DFT results

Formula	System	Method	Remark	²⁹Si isotropic hf coupling (A$_{xx}$ + A$_{yy}$ + A$_{zz}$)/3 [MHz]	²⁹Si anisotropic hyperfine parameter b (with A∥ = a + 2b) [MHz]
diamond cubic Si	aluminum–aluminum complex (Al$_\text{Si}$–Al$_\text{Si}$), charge -1, spin 1/2, about D3d symmetry, nucleus: Si with 4 Si at 2.35 to 2.36 Å, 3.74 Å from the atom with the most spin, mean of 6 alike	r²SCAN on HSE06 geometries	the isotropic part lacks core polarization	-19.0	-3.59